Computed values

Calculations on Ru4TaTi3 (space group P4/mmm, #123) with r2SCAN yield an E_f of -0.7 eV atom⁻¹. With PET-OMat-S (machine-learned potential), we obtain for Ga2STe2 (space group Cc, #9) an E_f of -0.4 eV atom⁻¹. With PET-MAD-S 1.6 (machine-learned potential), we obtain for Rh4MgCa3N4 (space group I-42m, #121) an E_f of -0.7 eV atom⁻¹. With LDA, we obtain for Ba2TaVN6 (space group Amm2) (remark: doubtful: it includes the strain energy of another functional's geometry) an E_f of -1.1 eV atom⁻¹. With HSE06, we obtain for SbInO3 (space group Pnma, #62) an E_f of -1.3 eV atom⁻¹. Calculations on NiCoGa2 (space group P4/mmm) with PBEsol yield an E_f of -0.4 eV atom⁻¹. With LDA, we obtain for Sc3Zr (space group Pm-3m) an E_f of 0.0 eV atom⁻¹. With TM, we obtain for Sn2Ge3Se2Te3 (space group R3m) (remark: doubtful: it includes the strain energy of another functional's geometry) an E_f of -0.2 eV atom⁻¹. Calculations on Mo3WS8 (space group P-6m2, #187) with r²SCAN+D3(BJ) yield an E_f of -1.0 eV atom⁻¹. With SevenNet-l3i5 (machine-learned potential), we obtain for PdB2O4 (space group C2/c, #15) an E_f of -1.7 eV atom⁻¹. Calculations on Ga3Y6Mg2Si (space group I4mm, #107) with HSE06 yield an E_f of -0.5 eV atom⁻¹. Calculations on Fe2La2Si2C (space group C2/m, #12) with r²SCAN+rVV10 yield an E_f of -0.5 eV atom⁻¹. Calculations on SnNbS2Se2 (space group P-3m1, #164) with SG4 (remark: doubtful: it includes the strain energy of another functional's geometry) yield an E_f of -0.6 eV atom⁻¹. With r2SCAN, we obtain for InAl2NAs2 (space group P3m1) an E_f of -0.5 eV atom⁻¹. With rev-vdW-DF2, we obtain for Pb2GeSi7 (space group Imm2, #44) an E_f of 0.3 eV atom⁻¹. Calculations on Zn2Au2LaB (space group P4/mmm, #123) with HSE06 yield an E_f of -0.2 eV atom⁻¹.